Computed values

Within HSE06, WTiRuNi (space group Pmmm) is found to have a computed bandgap of 0.00 eV.
GaN (space group P4_2/mnm) was studied in HSE06, where its computed minimum direct band gap equals 3.233 eV. Experiment gives GaN (P63mc) a band gap of 3.36 eV (bulk).
Within LDA, MnHfN2 (space group P3m1) (cell parameters taken from ZnHfN2) (remark: doubtful: the cell isn't fully relaxed) is found to have a near-Fermi-level density of states (DOS, window half-width ≈ 0.2 eV) of 0.714 states/eV per atom, a mean Fermi velocity ⟨vF⟩ of 2.431 10⁵ m/s, an electron spin polarization in an energy window around EF of -22.21 % and a largest on-site spin moment of 1.045 Bohr magnetons.
β-ZrSi (space group Cmcm) (+2% biaxial strain in the (010) plane) was studied in MACE-MPA-0 (machine-learned potential) (remark: without LO-TO splitting), where its ω_max(Γ) equals 324 cm⁻¹.
TiIr2Cu (space group P4/mmm) was studied in r²SCAN+SOC, where its enthalpy of formation equals -0.56 eV atom⁻¹.
Ru2RhNiAl4 (space group Pmm2) (-3% [100] uniaxial strain, lateral dimensions fixed) was studied in vdW-DF2 (remark: doubtful: the average over energy may be far from the value at the Fermi level itself, and can even change the other way), where its near-Fermi-level density of states (DOS, window half-width ≈ 0.2 eV) equals 0.242 states/eV per atom.
ZnAsSe2S (space group P-1) was studied in r²SCAN+D3(BJ) (remark: doubtful), where its average electron effective mass equals 0.19 m0.
Co3N (space group P6322) was studied in PBEsol, where its lowest zone-center optical phonon frequency (negative if imaginary) equals 148.1 cm⁻¹.
TiNbSnC (space group P-6m2) was studied in HSE06, where its near-Fermi-level density of states (DOS, window half-width ≈ 0.2 eV) equals 0.472 states/eV per atom.
ZnSnP2 (space group P-4m2) (pressurized to 4 GPa) was studied in PET-OMat-S (machine-learned potential), where its volume equals 22.0 A^3/atom.
BP (space group P6_3/mmc) was studied in HSE06 (remark: doubtful: it includes the strain energy of another functional's geometry), where its energy relative to zinc blende equals 1364 meV atom⁻¹.
MgAgInTe3 (space group Cm) (cell parameters taken from MgAgGaTe3) was studied in r2SCAN, where its lowest zone-center optical phonon frequency (negative if imaginary) equals 19.94 cm⁻¹.
Within PBEsol, Hf2MoAg (space group P4/mmm) is found to have a product of resistivity and electron mean free path, averaged over directions of 10.16 10⁻¹⁶ Ω m², a basal-plane ρλ of 10.34 10⁻¹⁶ Ω m², a product of resistivity and electron mean free path along the c direction of 9.819 10⁻¹⁶ Ω m², an isotropic Poisson ratio (VRH) of 0.338, a longitudinal sound speed in the polycrystalline material of 4.084 km s⁻¹ and an aggregate shear-wave velocity VS of 2.019 km s⁻¹.
SrNi2Al (space group R-3m) was studied in r2SCAN, where its enthalpy of formation equals -0.33 eV atom⁻¹.
Within HSE06+D3(BJ), Nb4TeS (space group Imma) is found to have a volume of 18.5 A^3/atom.
Within MACE-MPA-0 (machine-learned potential), HfCu4Al (space group F-43m) is found to have a volume of 13.6 A^3/atom.
Within MACE-MPA-0 (machine-learned potential), ReAg8 (space group I4/mmm) is found to have a C44 of 56.00 GPa, an isotropic Poisson ratio (VRH) of 0.344, a longitudinal sound speed in the polycrystalline material of 3.608 km s⁻¹, an aggregate shear-wave velocity VS of 1.759 km s⁻¹ and a θD from elastic constants of 225.9 K.
Within r2SCAN, BeCd2ZnSe4 (space group R3m) is found to have a computed bandgap of 1.38 eV.
Within SevenNet-0+D3(BJ) (machine-learned potential), BaSrSe2O6 (space group R-3) is found to have a lowest zone-center optical phonon frequency (negative if imaginary) of 70.35 cm⁻¹.
Within PBEsol+DMFT, orthorhombic CuGeO3 (space group Pmma) (+0.5% (001) biaxial strain) (remark: not the ground state) is found to have a max. long-lived d moment (PM state) of 0.863 Bohr magnetons and a maximum instantaneous local moment of a d shell of 0.941 Bohr magnetons.
Within DD-PBE0, ferroelectric LiTaO3 (space group R3c) (uniaxially strained by -3% along [0001]) is found to have a computed minimum direct band gap of 5.884 eV. In experiments on unstrained LiTaO3 (R3c), the smallest direct gap is 4.9 eV (298 K).
TiV2MoO6 (space group R3) (-2.4% (11-20) biaxial strain) was studied in HSE06 (remark: doubtful), where its computed bandgap equals 1.13 eV.
TiTa2V3C3 (space group P3m1) was studied in PBEsol (remark: without LO-TO splitting), where its ω_max(Γ) equals 678 cm⁻¹.
YCu2Si (space group P6_3/mmc) was studied in r2SCAN, where its volumetric mass density equals 6.132 g/cc, its avg. NN distance rNN equals 2.540 Å, its lattice parameter along the a axis equals 4.057 Å, its cell parameter along the c axis equals 9.274 Å and its Y-site bond length averaged over the 14 nearest neighbours equals 3.074 Å.